At the r²SCAN level, a (111) slab of vacancy-ordered double perovskite rubidium hexachlorostannate(IV) (space group No. 225) (film 5.8 angstroms in thickness) shows an ionization potential (IP) of 7.25 eV.

According to PET-OMAD-S (machine-learned potential), a neutral N vacancy (next to 1 Al and 3 In) in AlInN2 (space group R3m) (28-atom cell, from the pure elements) has a ΔEf of 1.08 eV.

At the DFT-LDA level, HfSiTe4 (space group No. 36) shows a calculated bandgap energy of 0.17 eV.

According to GGA-PBEsol, the (010) surface of SrTaNO2 (space group Pmc21) (11.5 Å film) has an average nearest-neighbor distance of 2.028 Å, a slab thickness d between the centres of the outermost atoms of 10.57 Å and a minimum interatomic distance of 1.789 Å.

According to GGA-PBEsol, MoWO6 (space group P4mm) (remark: doubtful: the cell and its end members may not have kept one structure) has an E_mix (ref. WO3 and MoO3, both P4/nmm) of 3.835 meV atom⁻¹.

At the GGA-PBEsol level, a (0001)-oriented hexagonal trisodium bismuthide surface (space group No. 194) (film 8.4 angstroms in thickness) shows a work function φ of 3.82 eV.

According to PBE+D4, MgZnSe2 (space group P3m1) (remark: doubtful: it includes the strain energy of another functional's geometry) has a formation energy from the elements of -0.92 eV per atom.

According to EAM (force field), a (100)-oriented CoNiCu surface (space group No. 12) (film 18.3 angstroms in thickness) has a surface energy of 1.92 J/m^2.

At the GGA-PBE level, HfSnSi2O8 (space group No. 119) shows a calculated bandgap energy of 2.98 eV.

At the r²SCAN level, a free-standing 2D crystal of V2ClF2Br3 (remark: doubtful: the cell and its end members may not have kept one structure) shows an enthalpy of mixing from the two-dimensional end members V2Cl3Br3 and V2F3Br3 of the same structure type of -33.27 meV atom⁻¹.

At the DFT-LDA level, HfZrW2O10 (space group No. 1) shows an effective mass of electrons of 1.23 m_e.

At the GGA-PBE level, NbSiC2 (space group No. 156) shows a compression modulus of 194 GPa.

According to GGA-PBE, La substituting for Rb in RbCu4S3 (space group P4/mmm) (1 in 4) has an energy of substitution of -1.44 eV.

Measurements on bulk AgGaS2 (chalcopyrite, I-42d) find a band gap of 2.73 eV (300 K). At the rSCAN level, a (110)-oriented chalcopyrite silver gallium disulfide surface (space group No. 122) (film 12.0 angstroms in thickness) shows a calculated lowest direct bandgap of 2.047 eV.

At the PBEsol+D3 level, a (110) film of Si2N2O (about 14 Å thick, with As for the outermost N) shows an ionization potential (IP) of 5.43 eV.

At the GGA-PBEsol level, In2GaAlO6 (space group No. 146) shows a lattice parameter a of 5.236 Å and a lattice parameter c of 13.76 Å.

At the MACE-MPA-0 (machine-learned potential) level, the (11-20) surface of TiSiC2 (space group P3m1) (6.4 Å film) shows a surface energy of 1.85 J/m^2.

At the GGA-PBE level, the (11-20) surface of GeSiC (space group P3m1) (6.7 Å film) shows a surface energy of 0.82 J/m^2.

At the DFT-LDA level, a (001)-oriented WMo surface (space group No. 74) (film 13.3 angstroms in thickness) shows a DOS near EF (about ±0.2 eV) of 0.695 states/eV per atom.

According to r²SCAN, a (110)-oriented slab of Ge2N2O (approximately 9 Å thick, with P on the outermost N sites) has a conduction band minimum below the vacuum level of 5.03 eV.

According to RPBE, a (100)-oriented slab of indium monobismuthide (approximately 10 Å thick, with As on the outermost Bi sites) has a work function φ of 4.09 eV.

According to GGA-PBE, the (11-20) surface of CaGeSi (space group R3m) (3.9 Å film) has a surface energy of 0.76 J/m^2.

At the r²SCAN level, a (11-20)-oriented HgZnS2 surface (space group No. 160) (film 5.9 angstroms in thickness) shows a calculated bandgap energy of 1.90 eV.

At the DFT-LDA level, the (010) surface of Na2ZnHfO4 (space group C2/m) (7.8 Å film) shows an ionization potential (IP) of 4.45 eV.

According to optB88-vdW, a free-standing 2D crystal of Mo2SSe3 (space group No. 8) (number of layers: 1) (remark: doubtful) has a conduction band minimum below the vacuum level of 3.95 eV.

In the lab, AgGaSe2 (I-42d) shows a band gap of 1.8 eV (chalcopyrite, 298 K, direct). At the HSE level, chalcopyrite silver selenogallate shows a calculated width of the largest electronic gap close to EF of 1.311 eV and a calculated HOMO-LUMO gap of 1.311 eV.

At the GGA-PBE level, a (001) film of TiO2 (about 9 Å thick) shows a conduction band minimum below the vacuum level of 3.93 eV.

At the r²SCAN level, a (110)-oriented LaSO surface (space group No. 64) (film 10.7 angstroms in thickness) shows an ionization potential (IP) of 3.81 eV.

According to GGA-PBE, a (110)-oriented In3Sn2 surface (space group No. 12) (film 9.2 angstroms in thickness) has an average nearest-neighbor distance of 3.088 Å, a slab thickness d between the centres of the outermost atoms of 7.871 Å and a minimum interatomic distance of 2.900 Å.

Experiment gives ZnS (sphalerite, F-43m) a band gap of 3.6 eV (at Γ). According to HSE, 9R-ZnS (space group R3m) has a calculated width of the largest electronic gap close to EF of 3.305 eV and a calculated HOMO-LUMO gap of 3.305 eV.

According to SCAN, LuYIr6B2C2 (space group P-6m2) (remark: doubtful: it includes the strain energy of another functional's geometry) has an E_mix (ref. LuYIr6B4 and LuYIr6C4, both P6/mmm) of -8.972 meV atom⁻¹.

According to DFT-LDA, the (11-20) surface of CuPt-ordered Ga2PAs (space group R3m) (3.9 Å film) has a surface energy of 0.72 J/m^2.